First-principles data

1. CdI$_{2}$ (cadmium iodide), neutral cadmium monovacancy in a sheet, 36-site supercell: r2SCAN thickness excluding van der Waals radii 3.490 Å, average nearest-neighbor outward relaxation at the defect site 0.066 Å, maximum atomic displacement in the host lattice 0.082 Å
2. Mg3Ni2Ga in Fd-3m, Zn substituting for Ga, 1 in 4: r2SCAN cell parameter a 11.41 Å, ⟨d⟩ from the doped site to its 6 NNs 2.473 Å, relative change in volume per atom -0.075 %
3. Hf3PAs in Cmcm: r2SCAN mean atomic volume 19.4 Å^3/atom
4. BaCa2Au2 in I4/mmm: PBEsol electronic density of states near the Fermi level (within about 0.2 eV) 0.620 states/eV per atom, VRH shear modulus G 9.97 GPa, E$_{Hill}$ 27.52 GPa, C11 50.92 GPa, C12 29.42 GPa, C13 30.11 GPa